Task: estimate the r²SCAN with HSE06 band edges result for the point defect Sr_{Ba} in cubic barium difluoride [No. 225].
Answer: transition level above valence band (+1/0) 2.02 eV, transition level below conduction band (+1/0) 6.75 eV, transition level above valence band (0/-1) 8.43 eV and transition level below conduction band (0/-1) 0.33 eV